{"formula": "PdMnSbBi", "sg": "P3m1, #156", "case": "(0001) plane strained biaxially by +0.75%", "xc": "PET-OMat-S (machine-learned potential)", "E_strain [meV per atom]": 0.649, "average of the two in-plane principal stresses (tension taken as positive) [GPa]": 0.621}
{"formula": "Cd4HgSe5", "sg": "P3m1", "case": "+1.2% biaxial strain in the (0001) plane", "xc": "DFT (PBEsol)", "E_strain [meV per atom]": 1.867, "average of the two in-plane principal stresses (tension taken as positive) [GPa]": 0.977}
{"formula": "ordered Mg0.5Zn0.5O", "sg": "P-4m2, #115", "case": "+1.5% (001) biaxial strain, out-of-plane dimension fixed", "xc": "DFT (PBE)", "E_strain [meV per atom]": 4.184, "average of the two in-plane principal stresses (tension taken as positive) [GPa]": 3.728}
{"formula": "ordered CuIn0.75Al0.25O2", "sg": "C2/m, #12", "case": "(001) plane strained biaxially by +1.5%", "xc": "DFT (PBEsol)", "E_strain [meV per atom]": 4.209, "average of the two in-plane principal stresses (tension taken as positive) [GPa]": 3.696}
{"formula": "KNaH2", "sg": "P4/mmm", "case": "+1.5% shear strain between [110] and [001]", "xc": "DFT (LDA)", "E_strain [meV per atom]": 0.174, "τ_shear [GPa]": 0.217}
{"formula": "Cu2WS4", "sg": "P-42m", "case": "+3% biaxial strain in the (001) plane", "xc": "PBE+D3(BJ)", "E_strain [meV per atom]": 14.01, "average of the two in-plane principal stresses (tension taken as positive) [GPa]": 3.393}
{"formula": "CsRb3Se6", "sg": "Cm", "case": "-4.5% biaxial strain in the (001) plane", "xc": "MACE-MPA-0 (machine-learned potential)", "remark": "doubtful: it relaxed to a cell whose proportions differ from the given one's by over 8%", "E_strain [meV per atom]": 8.832, "average of the two in-plane principal stresses (tension taken as positive) [GPa]": -0.784}
{"formula": "BiPO4", "sg": "Cmcm", "case": "+2.25% biaxial strain in the (010) plane", "xc": "DFT (PBEsol)", "E_strain [meV per atom]": 7.646, "average of the two in-plane principal stresses (tension taken as positive) [GPa]": 4.042}
{"formula": "SrAuAs", "sg": "P63/mmc, #194", "case": "(10-10) plane strained biaxially by -1.5%", "xc": "PET-OMat-S (machine-learned potential)", "E_strain [meV per atom]": 3.481, "average of the two in-plane principal stresses (tension taken as positive) [GPa]": -1.504}
{"formula": "L12 Fe3Ge", "case": "-1% uniaxial strain parallel to [110]", "xc": "PET-OMat-S (machine-learned potential)", "E_strain [meV per atom]": 0.720, "uniaxial stress (tension positive) [GPa]": -1.982}
{"formula": "Co3Ag", "sg": "Pmmm", "case": "-1.5% biaxial strain in the (001) plane", "xc": "DFT (PBEsol)", "remark": "doubtful", "E_strain [meV per atom]": 4.524}
{"formula": "GaB2P3", "sg": "Cmc21, #36", "case": "+2.4% (100) biaxial strain, out-of-plane dimension fixed", "xc": "DFT (PBEsol)", "E_strain [meV per atom]": 16.61, "average of the two in-plane principal stresses (tension taken as positive) [GPa]": 7.655}